Computed values

KP₄N₇ in Pnma was studied in r²SCAN, where its mean phonon frequency (K) equals 116 cm-1, its mean phonon frequency (P) equals 584 cm-1 and its mean phonon frequency (N) equals 663 cm-1.

ordered Mg₀.₈Hg₀.₂S in R3m (T/K = 300) was studied in r²SCAN, where its frequency below which heat is carried (50%) equals 109 cm-1 and its frequency below which heat is carried (90%) equals 170 cm-1.

CuVO₄ in Imma (T/K = 300) was studied in r2SCAN+rVV10, where its lattice thermal conductivity within one 100 nm grain (a) equals 14 W/(m K), its lattice thermal conductivity within one 100 nm grain (b) equals 6.0 W/(m K) and its lattice thermal conductivity within one 100 nm grain (c) equals 1.2 W/(m K).

Sr3CrN3 in P63/m was studied in r²SCAN, where its highest mode slope equals 4.0 cm-1/GPa, its highest mode Gruneisen parameter equals 0.24, its least Gruneisen parameter of modes from 50 cm-1 equals 0.24 and its bulk modulus equals 50 GPa.